Computed values

monoclinic Zn2Cd2STe3 (space group C2) by DFT-r2SCAN -> density 5.498 g/cc, avg. NN distance rNN 2.526 Å, lattice parameter a 13.57 Å, b 6.190 Å, unit cell dimension c 6.180 Å, lattice parameter β (conventional cell) 116.3 degrees
tetragonal Rb2TeO2F4 (space group I4/m) by HSE06+BSE -> lowest direct exciton binding energy 3.186 eV, lowest bright exciton energy 2.739 eV
Zr3Sb (space group Pm-3m) by HISS -> average DOS within approximately ±0.2 eV of the Fermi level 1.034 states/eV per atom, avg. Fermi velocity vF 3.060 10⁵ m/s
MgGeAs2 (space group I-42d) by DFT-PBEsol -> average volume per atom 25 Å^3/atom
triclinic ordered Mo0.25W0.75O3 (space group P1) by DFT-r2SCAN -> bulk elastic modulus 45 GPa
tetragonal Ag2LiSbTe4 (space group I-42m) by DFT-PBEsol -> C44 11.31 GPa, Poisson's ratio (Voigt–Reuss–Hill average) 0.380, longitudinal wave velocity of the polycrystalline aggregate 2.808 km/s, aggregate shear-wave velocity VS 1.235 km/s, Debye temperature ΘD from the average sound velocity 130.5 K
cubic Li6PO5I (space group F-43m) by DSH -> calculated VBM–CBM gap 8.5 eV
monoclinic ordered Si0.5Sn0.5O2 (space group P2_1/c) by DFT-PBEsol (remark: without LO-TO splitting) -> highest optical phonon frequency at Γ 819 1/cm
rhombohedral Bi2Sn3Sb6 (space group R3m) by vdW-DF2 -> average DOS within approximately ±0.4 eV of the Fermi level 0.455 states/eV per atom
GdSnN (space group P4/nmm), at 1 GPa by DFT-HSE06 -> average DOS within approximately ±0.2 eV of the Fermi level 0.369 states/eV per atom, DOS spin polarization near EF 37.21 %, max. atomic spin moment ms 6.927 μ_B
tetragonal BaCuSn3 (space group I4mm) by DFT (LDA) -> average DOS within approximately ±0.2 eV of the Fermi level 0.289 states/eV per atom
orthorhombic tantalum monophosphide (space group Pnma) by DFT-PBEsol -> density 11.21 g/cc, avg. NN distance rNN 2.479 Å, lattice parameter a 5.937 Å, b 3.296 Å, unit cell dimension c 6.418 Å, average Ta-site bond length (6 nearest neighbors) 2.558 Å [experimental value: TaP (tetragonal, I41md): density = 11.15 g/cm³ (theoretical density)]